{"compound": "pristine Mo(110) slab", "system": "band of the skeletal bend at C bonded to three C and Ru (the 2nd highest in wavenumber of 3 such; 2 modes per cell) at the reacting site after the step Ru(dmbd)(CO)3 → Ru(dmbd)(CO)2* + CO* (dmbd = 2,3-dimethylbutadiene), 1.1 nm² cell", "method": "r2SCAN+rVV10", "remark": "the product may have lower forms", "participation of the named motion in the band [%]": 34}
{"compound": "hydroxylated α-cristobalite SiO₂(101) (single silanols, 4.9 OH/nm²)", "system": "band of the bend of OH bonded to Si (mixed with the Si-O stretch of OH bonded to Si; motion of the slab's own bonds; the higher in wavenumber of 2 such; 2 modes per cell) at the reacting site before the step O-SiMe3* + ZrCl4 → O-ZrCl3* + SiMe3Cl (earlier: SiMe3(NMe2) binds at O-H and loses NMe2 as HNMe2), 1.6 nm² cell", "method": "r2SCAN+rVV10", "participation of the named motion in the band [%]": 45}
{"compound": "β-Si3N4(0001) with 6.0 NH2 and 6.0 NH per nm²", "system": "band of the rock of NH2 bonded to Si (mixed with the Si-N stretch of NH2 bonded to Si; the higher in wavenumber of 2 such; 4 modes per cell) at the reacting site after the step N-H* + MoF6 → N-MoF5* + HF, 1.5 nm² cell", "method": "r2SCAN+rVV10", "remark": "other bonds also changed, which the equation doesn't show; the product may have lower forms", "participation of the named motion in the band [%]": 66}
{"compound": "pristine Ru(0001) slab", "system": "band of the skeletal bend at Ti bonded to three N and three Ru (one mode per cell) at the reacting site after the step Ti(NMe2)4 → Ti(NMe2)3* + NMe2*, 1.0 nm² cell", "method": "r2SCAN+rVV10", "remark": "the product may have lower forms", "participation of the named motion in the band [%]": 22}
{"compound": "hydroxylated α-Al₂O₃(0001) surface with 15.3 bridging OH groups per nm²", "system": "band of the bend of CH bonded to two C and Ru (the 6th highest in wavenumber of 7 such; one mode per cell) at the reacting site after the step Ru(chd)(CO)3 → Ru(chd)(CO)2* + CO (chd = 1,3-cyclohexadiene), 1.4 nm² cell", "method": "r2SCAN+rVV10", "remark": "the product may have lower forms", "participation of the named motion in the band [%]": 44}
{"compound": "hydroxylated bixbyite Y₂O₃(111) surface with 3.1 bridging OH/nm²", "system": "band of the rock of CH3 bonded to Si (mixed with the antisymmetric Si-C stretch of CH3 bonded to Si; the 2nd highest in wavenumber of 3 such; 2 modes per cell) at the reacting site after the step O-H* + SiMe3(NMe2) → O-SiMe3* + HNMe2, 1.9 nm² cell", "method": "r2SCAN+rVV10", "remark": "the product may have lower forms", "participation of the named motion in the band [%]": 65}
{"compound": "amorphous InGaZnO₄ with a surface OH density of 6.9 nm⁻²", "system": "band of the Ga-O stretch of O bonded to Ga and W (one mode per cell) at the reacting site before the step O-H* + O-WF5* → (O)2WF4* + HF (earlier: WF6 binds at O-H and loses F as HF), 1.2 nm² cell", "method": "r2SCAN+rVV10", "remark": "one small patch, and a learned potential made the glass; less sure, as it couples to atoms that were held", "participation of the named motion in the band [%]": 62}
{"compound": "pristine Rh(111) slab", "system": "band of the skeletal bend at CH bonded to two C and Ru (mixed with the skeletal bend at Ru bonded to five C and three Rh; bend of CH bonded to two C and Ru; the higher in wavenumber of 2 such; 2 modes per cell) at the reacting site after the step RuCp2 → Ru(C5H5)* + C5H5*, 1.0 nm² cell", "method": "r2SCAN+rVV10", "remark": "the product may have lower forms", "participation of the named motion in the band [%]": 52}
{"compound": "Ir(111), with a quarter layer of O in fcc hollows (2×2)", "system": "band of the skeletal bend at C bonded to three C and Pt (the higher in wavenumber of 2 such; 2 modes per cell) at the reacting site after the step Pt(MeCp)Me3 → C9H15Pt* + H* (Pt(MeCp)Me3 dissociates at a C-H bond of the ring's methyl), 1.0 nm² cell", "method": "r2SCAN+rVV10", "remark": "the product may have lower forms", "participation of the named motion in the band [%]": 50}
{"compound": "pristine Cu(110) slab", "system": "band of the rock of CH3 bonded to N (mixed with the antisymmetric N-C stretch of CH3 bonded to N; the 4th highest in wavenumber of 4 such; one mode per cell) at the reacting site after the step SiMe3(NMe2) → SiMe3* + NMe2*, 1.1 nm² cell", "method": "r2SCAN+rVV10", "remark": "the product may have lower forms", "participation of the named motion in the band [%]": 47}
{"compound": "hydroxylated monoclinic ZrO2(-111), with 4.5 bridging OH per nm²", "system": "band of the Hf-Cl stretch of Cl bonded to Hf (one mode per cell) at the reacting site before the step O-HfCl3* + H2O → O-HfCl2(OH)* + HCl (earlier: HfCl4 binds at O-H and loses Cl as HCl), 1.3 nm² cell", "method": "r2SCAN+rVV10", "remark": "less sure, as it couples to atoms that were held", "participation of the named motion in the band [%]": 60}
{"compound": "bare (100) surface of TiN", "system": "band of the rock of CH3 bonded to Si (mixed with the antisymmetric Si-C stretch of CH3 bonded to Si; the 2nd highest in wavenumber of 3 such; one mode per cell) at the reacting site after the step SiMe3Cl → SiMe3* + Cl*, 1.2 nm² cell", "method": "r2SCAN+rVV10", "remark": "the product may have lower forms", "participation of the named motion in the band [%]": 49}